When the Al(C<sub>2</sub>H<sub>5</sub>)<sub>3</sub>* + Ti(CH<sub>3</sub>)Cl<sub>3</sub>* ⟶ Al(C<sub>2</sub>H<sub>5</sub>)<sub>3</sub>Cl* + Ti(CH<sub>3</sub>)Cl<sub>2</sub>* step at the Al-terminated γ-TiAl (110) slab is calculated with harmonic transition-state theory on RPBE//rev-vdW-DF2 (remark: may include the slab's own magnetism; the saddle is only one stage's, and another may be higher; DFT didn't follow the whole path), the log10 k<sub>b</sub> (s⁻¹ per site, unit coverages) at 300 °C is 9.1. When an inhibitor layer of trimethoxy(phenyl)silane (bound by SiPh(OMe)3 → SiC9H13O3* + ½ H2) on bare Cu(111) (1.48 nm² cell, 0.7 molecules per nm²) is calculated with r2SCAN+rVV10 (remark: this layer may not form), the mean interatomic distance of the C-Cu bonds to the surface is 2.16 angstrom, the mean interatomic distance of the O-Cu bonds to the surface is 2.16 angstrom, the mean net Bader charge of the largest adsorbed fragment per molecule is -0.39 e and the μ<sub>cell</sub>(inhibited) − μ<sub>cell</sub>(uninhibited), positive for the positive end outward is 0.99 e Å. We ran (RPA+rSE)@PBEsol//r2SCAN+rVV10 on the reaction HF(g) → HF(surface, split or whole) on 4H-SiC(0001), with one H on each top Si atom, after adsorbing 1.0 HF per nm² (0.98 nm² supercell) (remark: r2SCAN+rVV10 missed its lab check on metals; a rebuilt layer, which a real surface needn't reach; on the hexagonally stacked one of this polytype's two terraces) and found that its mean reaction energy between zero coverage and this coverage is -0.08 eV. We ran LAK on r2SCAN geometries on an O atom (bonded to 4 In; 3.30 Å from the defect) at an O vacancy (charge +2; the missing O was bonded to 3 In; nearest metals In at 1.9 Å, In at 2.2 Å, In at 2.6 Å, In at 3.5 Å and In at 3.7 Å) in amorphous In-Ga-Zn oxide (In:Ga:Zn = 10:1:1) (remark: such values missed their lab check; a learned potential made the glass; the structure isn't a minimum in HSE06; includes a lasting rearrangement of the glass) and found that its ¹⁷O NMR quadrupolar coupling parameter C_Q is -1.55 MHz. When the isolated neutral H–Te diatomic system (lowest potential curve found, separated-atom asymptote set to zero) is calculated with scalar-relativistic LDA (remark: not checked against measurements), the two-body interaction energy at 1.2 Å separation is 0.292 eV, the two-body interaction energy at 1.3 Å separation is -1.546 eV and the two-body interaction energy at 1.4 Å separation is -2.629 eV. When C6H6 adsorbed on amorphous SiO2 with 4.1 OH per nm² (1.45 nm² cell) is calculated with transition-state theory on HSE06-D3(BJ)//r2SCAN+rVV10 (remark: not checked against measurements; one patch of a glass that a learned potential made; the slab has a lower form), the E<sub>a</sub>(molecular desorption, 250 °C) in the Arrhenius rate law is 0.67 eV, the lg(k<sub>des</sub>/s⁻¹), molecular desorption, T = 150 °C is 7.1, the lg(k<sub>des</sub>/s⁻¹), molecular desorption, T = 250 °C is 8.6, the lg(k<sub>des</sub>/s⁻¹), molecular desorption, T = 350 °C is 9.7 and the lg(k<sub>des</sub>/s⁻¹), molecular desorption, T = 450 °C is 10.4. When P substituting for Ti at the coincidence interface of C54 TiSi2(001) with Ti-terminated TiN(111) (one solute atom per 1.38 nm², matched at 7:19 surface cells, rotated by 4.2°, TiN strained by -3.1% and -3.6%, with a the shortest axis and c the longest) is calculated with GGA-PBEsol (remark: the same calculation in r2SCAN missed its lab check; an idealized interface, with no sites tried inside the TiN; the host has moments that may be an artifact; the interface was relaxed in a higher electronic state; the conductor would break within itself first), the solute-induced change in the work of separation per solute atom in the Rice-Wang model, solute on the TiSi<sub>2</sub> side after fracture (negative = embrittling) is -0.78 eV. We ran HSE06 on r2SCAN geometries on a Zn atom (bonded to 4 O; 3.44 Å from the defect) at an O vacancy (charge 0; the missing O was bonded to 3 In; nearest metals In at 1.7 Å, In at 1.9 Å, In at 2.0 Å, Zn at 3.1 Å and Zn at 3.4 Å) in low-density non-crystalline InGaZnO<sub>4</sub> (mass density 4.75 g/cm³) (remark: such values missed their lab check; a learned potential made the glass) and found that its ⁶⁷Zn quadrupole coupling constant (C_Q) is -5.6 MHz. We ran r2SCAN+rVV10 on wz-GaN:Zn,Si with 8.33% Zn and 8.33% Si as percentages of all cation sites ((0001) film, ε<sub>xx</sub> = ε<sub>yy</sub> = 0%, single SQS cell (Ga<sub>40</sub>Zn<sub>4</sub>Si<sub>4</sub>N<sub>48</sub>)) (remark: not checked against measurements) and found that its stiffened longitudinal acoustic velocity along c is 8.21 km/s. When the reaction [C5H4N]* + HfCp(NMe2)3 → NMe2* + [C5H4N]Hf(C5H5)(NMe2)2* (HfCp(NMe2)3 = (cyclopentadienyl)tris(dimethylamido)hafnium) at a full inhibitor layer of pyridine (bound by pyridine → C5H4N* + ½ H2; 4.7 per nm²) on pristine W(110) (surface cell area 1.48 nm², p = 10 Pa) is calculated with transition-state theory on r2SCAN+rVV10 (remark: not checked against measurements; from a constrained structure, not a true saddle; the final products' energy is unknown; with estimated vibrations), the log10 of the net turnover frequency in s⁻¹ at 150 °C, neglecting competing reactions is -68.4, the log10 of the net turnover frequency in s⁻¹ at 250 °C, neglecting competing reactions is -56.7 and the log10 of the net turnover frequency in s⁻¹ at 350 °C, neglecting competing reactions is -48.7. When the reaction O-[C3H9Si]* + HfCl4 → O-HfCl3* + [C3H9Si]Cl at a full inhibitor layer of (dimethylamino)trimethylsilane (bound by SiMe3(NMe2) + H* → SiC3H9* + C2H7N; 2.5 per nm²), less one molecule per cell, on amorphous Si<sub>2</sub>N<sub>2</sub>O surface terminated with 1.7 NH<sub>2</sub>, 3.4 OH and 3.4 NH groups per nm² (surface cell area 1.18 nm²) is calculated with optB88-vdW//r2SCAN+rVV10 (remark: not checked against measurements; its edge-sharing tetrahedra may be unusually reactive; one patch of a glass that a learned potential made; the slab has a lower form), the transition-state energy referenced to the reactants at infinite separation is 0.52 eV, the ΔE‡ (from the adsorbed state) is 1.62 eV, the energy of the adsorbed products relative to the separated reactants is -0.80 eV and the net reaction energy with reactants and products at infinite separation is -0.21 eV. We ran ωB97M-V//ωB97X-D3(BJ) on the gas-phase dissociative ionization e⁻ + Ta(NtBu)(NEtMe)3 → Ta(NtBu)(NEtMe)2 + NEtMe⁺ (rearranged) + 2 e⁻ (remark: not checked against measurements) and found that its thermochemical reaction threshold ΔE(0 K) is 9.19 eV. We ran optB88-vdW//r2SCAN+rVV10 on tricarbonyl(trimethylenemethane)ruthenium adsorbed on a full inhibitor layer of butanethiol (bound by BuSH → C4H9S* + H*; 5.1 per nm²) on bare C54-TiSi2(001) (1.57 nm² cell) (remark: not checked against measurements; the slab has a lower form) and found that its E<sub>ads</sub> of the molecule (negative = bound) is -0.56 eV. When monoclinic (P21/c) Hf0.5Zr0.5O2 with Mg on 3.12% of the cation sites and compensating vacancies on 1.56% of the O sites (clamped to the polar phase's (111) plane at +1% biaxial strain, in its own lowest orientation, one quasi-random Zr16Hf15MgO63 cell) is calculated with r²SCAN (remark: not checked against measurements), the pseudocubic short-axis length is 4.951 angstrom, the middle pseudocubic lattice parameter is 5.103 angstrom and the longest cell edge in the pseudocubic setting is 5.306 angstrom. When H<sub>2</sub>O adsorbed on the clean Rh(111) surface (non-dissociative adsorption, θ = 1.01 nm⁻²) is calculated with rev-vdW-DF2 (remark: the same calculation in r2SCAN+rVV10 missed its lab check), the adsorption energy (negative if bound) is -0.51 eV. When the reaction of F⁻(aq) with the low-k SiOCH model cluster Si(OSiH<sub>3</sub>)(OH)<sub>2</sub>-CH<sub>3</sub> that breaks the Si–C bond (3 extra explicit H2O, [etchant] = 1 M, associative pathway) is calculated with ωB97M-V/SMD//B3LYP-D4 (remark: this method missed its lab check), the Δ‡G at 25 °C (greatest increase from the reactants or any preceding local minimum) is 164.2 kJ mol⁻¹, the log10 k (Eyring, per bond, k in s⁻¹, 25 °C, 1 M etchant) is -16.0 and the log_10 of the per-bond second-order Eyring rate constant (M⁻¹ s⁻¹) at 25 °C in the dilute limit is -16.0. When perovskite SrTiO<sub>3</sub> with 2 Ta substituting for Ti and 1 Sr vacancy per 8 formula units (0 K clamped monodomain response, lowest-energy atomic arrangement found, zero-stress geometry in P2, axes a<sub>pc</sub> ≤ b<sub>pc</sub> ≤ c<sub>pc</sub>) is calculated with GGA-PBEsol (remark: the same calculation in r2SCAN+rVV10 missed its lab check; a very soft mode makes the permittivity uncertain along one axis; the cell is polar, so this may be a frozen ferroelectric's response; omits the quantum motion that keeps real SrTiO3 non-polar), the smallest principal static dielectric constant ε<sub>s</sub>,min is 59.5, the middle principal value of the diagonalised static permittivity tensor is 309 and the maximum principal static relative permittivity is 415. When an N atom (bonded to 4 Ti at 1.94 to 2.32 Å and 1 La at 2.34 Å; bonded to the added La; in the electrode's outer plane) at La on Ti's site (0.5 Å outside the electrode's outer plane) in a stack of monoclinic HfO2(010) between TiN(001) electrodes with 3.7 more O per nm² is calculated with LAK ΔSCF on r2SCAN geometries (remark: atoms' shifts narrowly missed their lab check; one small model of the interface), the BE(N 1s) from the Fermi level after calibration against a single measured line is 395.97 eV and the shift in the nitrogen 1s binding energy from its average in the interior of the electrode in the structure without the defect is -1.13 eV. We ran r2SCAN+rVV10 on layered hexagonal (held flat) AlN with Mg on 12.5% of the cation sites and Zr on 12.5% of the cation sites (stress-free, one quasi-random Al36Mg6Zr6N48 cell) and found that its effective coordination number of Al is 4.5, its average bond distance of Al to its bonded neighbors is 1.956 angstrom, its effective coordination number of Zr is 4.7, its average bond distance of Zr to its bonded neighbors is 2.095 angstrom, its effective coordination number of Mg is 4.8 and its average bond distance of Mg to its bonded neighbors is 2.098 angstrom. We ran r2SCAN with HSE06 band edges on the point defect P<sub>i</sub> in polar orthorhombic hafnium oxide (Pca2<sub>1</sub>, orthorhombic) (remark: a lower state may be missing; an unsure finite-size correction; the host's gap may be too narrow) and found that its (3+/5+) level relative to the valence band maximum is 2.33 eV and its (3+/5+) level's depth below the conduction band minimum is 3.76 eV. When the isolated neutral Ag–Cs diatomic system (lowest electronic state found, head-on collision, vs. center-of-mass energy) is calculated with scalar-relativistic CCSD(T) (remark: not checked against measurements), the distance of closest approach r<sub>0</sub> at E = 1000 eV is 0.732 angstrom and the distance of closest approach r<sub>0</sub> at E = 3000 eV is 0.528 angstrom. We ran GGA-PBEsol on ZrO<sub>2</sub>:Ge (Pca2₁, Ge on 6.25% of cation sites) (uniform switching with polar-spacer interchange, (001) film, ε<sub>biax</sub> = 0%, one quasirandom Zr<sub>30</sub>Ge<sub>2</sub>O<sub>64</sub> cell) (remark: the same calculation in r2SCAN+rVV10 missed its lab check; real films switch at far lower fields) and found that its ideal coercive field from the steepest point of the switching energy profile, forward is 5.9 MV/cm and its homogeneous-switching coercive field from the path's steepest slope, backward is 5.6 MV/cm. When gaseous CoI(CO)2 (name: dicarbonyliodocobalt) is calculated with r2SCAN-D4//ωB97X-D3(BJ) (remark: not checked against measurements; probably a little low, as the bonds to iodine come out too short), the vertical electron affinity (VEA) is 1.73 eV and the E(neutral) − E(anion) at the anion's equilibrium geometry is 2.34 eV. We ran optB88-vdW//rev-vdW-DF2 on CH<sub>3</sub>C(CH<sub>2</sub>)OH_ads → CH<sub>3</sub>C(CH)OH_ads + H_ads on silicon-terminated CoSi<sub>2</sub>(111) (remark: the same calculation in rev-vdW-DF2 missed its lab check) and found that its activation energy (E<sub>a</sub>) relative to the adsorbed reactant state is 0.62 eV and its E<sub>TS</sub> − E(gas-phase reactant) is -0.19 eV. We ran r²SCAN on an O atom (bonded to 1 Ga and 3 Zn at 1.84 to 2.20 Å) in amorphous indium gallium zinc oxide with an atomic ratio of In:Ga:Zn = 1:3:6 (defect-free, melt-quenched sample 2) (remark: such values missed their lab check; a learned potential made the glass) and found that its ¹⁷O NMR quadrupolar coupling parameter C_Q is 3.34 MHz and its electric field gradient asymmetry parameter is 0.78. When the isolated neutral Ag–Pt diatomic system (lowest electronic state found, head-on collision, vs. center-of-mass energy) is calculated with scalar-relativistic LDA (remark: not checked against measurements), the distance of closest approach r<sub>0</sub> at E = 300 eV is 0.981 angstrom, the distance of closest approach r<sub>0</sub> at E = 1000 eV is 0.743 angstrom and the distance of closest approach r<sub>0</sub> at E = 3000 eV is 0.547 angstrom. When the point defect Mg<sub>i</sub> in β-molybdenum disilicide (P6<sub>2</sub>22, hexagonal) is calculated with r²SCAN (remark: a lower state may be missing), the unpaired electron number in the q = +2 state is 0.0 and the unpaired electron number in the q = +1 state is 1. When the point defect Si<sub>Hf</sub> in zircon-type hafnium silicate (defect charge +1, electron spin 1/2, point symmetry ~C1) is calculated with PBEsol on HSE06 geometries (remark: a lower, rearranged state exists), the total spin population on the Hf atoms is -0.01 electrons, the total spin population on the O atoms is 1.02 electrons and the total spin population on the Si atoms is -0.01 electrons. When a Cl atom (bonded to 2 Zr of the surface; one of 2 alike) of the adsorbed product of the step HfCl3* → HfCl2* + Cl* (earlier: HfCl4 dissociates at its bond to Cl) on bare monoclinic ZrO2(-111) (coverage 0.75 per nm²) is calculated with HSE06 ΔSCF on r2SCAN+rVV10 geometries (remark: not checked against measurements; the product may have lower forms), the Cl 2p3/2 XPS chemical shift referenced to the Cl atom bonded to Hf in the free HfCl<sub>4</sub> molecule is -2.95 eV. We ran transition-state theory on HSE06-D3(BJ)//r2SCAN+rVV10 on the reaction [C5H9O2]* + Mo(CO)6 → [C5H9O2]Mo(CO)5* + CO at a full inhibitor layer of pivalic acid (bound by tBuCOOH + NH2* → C5H9O2* + NH3; 3.4 per nm²) on non-crystalline Si<sub>3</sub>N<sub>4</sub> with 4.3 surface NH<sub>2</sub> and 4.3 surface NH per square nanometer (surface cell area 1.16 nm², p = 10 Pa) (remark: not checked against measurements; from a constrained structure, not a true saddle; its edge-sharing tetrahedra may be unusually reactive; one patch of a glass that a learned potential made; the slab has a lower form; with estimated vibrations) and found that its log10 of the net turnover frequency in s⁻¹ at 150 °C, neglecting competing reactions is -18.3, its log10 of the net turnover frequency in s⁻¹ at 250 °C, neglecting competing reactions is -14.8 and its log10 of the net turnover frequency in s⁻¹ at 350 °C, neglecting competing reactions is -12.5. When the CHCF<sub>2</sub> adsorbate on Ir(111) is calculated with rev-vdW-DF2, the nearest-neighbour C_ads–Ir_surf distance is 2.08 angstrom, the C–H bond distance in the adsorbate is 1.10 angstrom, the d(C–C) in the adsorbate is 1.49 angstrom and the C–F bond distance in the adsorbate is 1.38 angstrom. We ran ωB97M-V/SMD//B3LYP-D4 with 12 explicit outer waters and a learned potential's vibrations on the aqueous conversion of [Ce(NH3)(OH)(H2O)6]²⁺ (square antiprismatic, doublet) to [Ce(NH3)(OH)(H2O)6]²⁺ (dodecahedral, doublet) (remark: not checked against measurements; unsure by about 10 kJ/mol) and found that its ΔG⦵ at 25 °C is 16.0 kJ mol⁻¹.